Calculated properties

GGA-PBEsol predicts that As_C in trigonal silver fulminate (AgNCO) (site fraction 1/6) has a net spin moment of the cell of 1 μB and a largest spin moment on one atom of 0.215 μB. r²SCAN+rVV10 predicts that the (11-20) surface of Co5Pd3 (R3m) (3.9 Å film) has a density of states within about 0.2 eV of the Fermi level of 0.871 states/eV per atom, a spin polarisation near the Fermi level of -59.33 % and a largest spin moment on one atom of 2.235 μB. mBEEF predicts that Sn_In in InCd2LiTe4 (I-42m) (site fraction 1/4) (remark: doubtful: it includes the strain energy of another functional's geometry) has a substitution energy of 1.15 eV. DD-RSH-CAM gives Ge3P4 (P-43m) a calculated widest gap near the Fermi level of 0.778 eV and a calculated gap between filled and empty levels of 0.778 eV. r²SCAN predicts that Pb_Sn (next to 4 Sn and 2 Te) in Sn3Te (P4/mmm) (site fraction 1/24) has a lattice constant a of 4.397 Å, a lattice constant c of 6.242 Å, a mean distance from the doped site to its 6 nearest neighbours of 3.177 Å and a change in volume per atom of 0.574 %. PET-OMat-S (machine-learned potential) predicts that As_Ge in Co3SrGe2 (P6/mmm) (site fraction 1/12) has a substitution energy of -0.30 eV. HISS predicts that a (001)-oriented surface of GaPt3Fe (C2/c) (slab thickness = 8.7 Å) has a density of states within about 0.2 eV of the Fermi level of 0.348 states/eV per atom and a spin polarisation near the Fermi level of -7.58 %. HSE gives a neutral Cu vacancy (11-fold site) in Cu5SnAs (P4/mmm) (28-atom cell) a density of states within about 0.4 eV of the Fermi level of 0.239 states/eV per atom. HSE gives Sc_Zr in GaZnTiZr (I-4m2) (site fraction 1/8) a substitution energy of -0.01 eV. HSE predicts that a (11-20)-oriented surface of V4C2PS (P-6m2) (slab thickness = 6.1 Å) has a calculated band gap of 0.00 eV. HSE gives InV2 (I4/mmm) a calculated band gap of 0.00 eV. rMS-RPBEl predicts that a slab model of the (001) surface of Nb (thickness ≈ 14 Å, Mo substituted for the outermost Nb) has a work function of 4.21 eV.